First-principles data

According to PET-MAD-S 1.6 (machine-learned potential), In$_{4}$NP$_{2}$As [#8] has an incompressibility of 73 GPa.

According to PET-OMAD-S (machine-learned potential), CuAg$_{2}$Au$_{5}$ [#139] has an incompressibility of 144 GPa.

At the r2SCAN level, LaCe2Sn3Bi6 [C2/m] shows an incompressibility of 57 GPa.

At the PBEsol level, Cu3Au5In [Imm2] shows an incompressibility of 153 GPa.